Simulation summary

* intermetallic Ni<sub>2</sub>Cu<sub>3</sub>, (001) film, ≈12-Å-thick layer, film plane {110} in the underlying cubic frame: DFT (PBEsol) unit cell dimension a 2.489 Å, unit-cell parameter b 3.543 Å, average nearest-neighbor distance 2.450 Å, height difference Δz between the highest and lowest atoms 11.03 Å
* Ca4In4SbAs3 (R3m): PET-OMAD-S (machine-learned potential) c<sub>44</sub> 39.48 GPa, largest normal-mode wavenumber at the simulation cell's Brillouin-zone center 210.5 cm^-1, mixing energy relative to CaInSb and CaInAs in the R3m structure 8.506 meV/atom, Poisson's ratio (Hill) 0.218, longitudinal sound velocity v<sub>l</sub> (polycrystalline) 4.154 km/s, transverse acoustic velocity v<sub>T</sub> in polycrystalline form 2.493 km/s